DFT results

When Zr on Hf's site next to a vacancy of O in monoclinic HfO2 (P21/c) (on the O site with 3 Hf neighbours at a mean 2.08 Å, net spin 0 μB at charge +2 and 1 μB at charge +1) is calculated with HISS (remark: the host also self-traps holes; such barriers missed their lab check, and real ones can be far lower), the classical activation energy for hole capture at charge +1, from the CC diagram is 1.88 eV and the nonradiative hole capture barrier in the Marcus approximation, charge state +1 before capture is 1.63 eV.